DFT results

- W4SSe7 (P3m1), +2% biaxial strain in the (0001) plane: PBE+D3(BJ) energy relative to the unstrained cell 10.56 meV/atom, mean in-plane stress, positive in tension 4.435 GPa
- tetragonal ordered Mo₀.₅W₀.₅O₃ (P4mm), -1.5% uniaxial strain along [100]: PBEsol energy relative to the unstrained cell 2.102 meV/atom, uniaxial stress, positive in tension -3.209 GPa
- hexagonal titanium aluminide (P-6m2), +0.8% biaxial strain in the (11-20) plane: PET-OMat-S (machine-learned potential) energy relative to the unstrained cell 1.419 meV/atom, mean in-plane stress, positive in tension 1.415 GPa
- orthorhombic ordered Ge₀.₅Si₀.₅O₂ (Pmn2₁), +4.5% shear strain between [001] and [100]: rigid-ion Morse (force field) energy relative to the unstrained cell 7.712 meV/atom, shear stress 6.235 GPa